Simulation summary

A surface W atom (bonded to H and 10 W, and to C and Si of the adsorbate; 0.1 Å above the adsorbate-free surface's top heavy atom; one of 2 alike) beside reacted SiMe3Cl (split into C3H9Si (on W) and Cl (on W)) on bare W(110) (coverage 0.88 per nm²) was studied in PBEsol ΔSCF on r²SCAN+rVV10 geometries (remark: its lab check passed, but had no case like this; other products may be lower), where its EB(W 4f7/2) (EF = 0, calibrated to one experimental line) equals 31.33 eV and its W 4f7/2 core-level shift with respect to the substrate line equals -0.06 eV.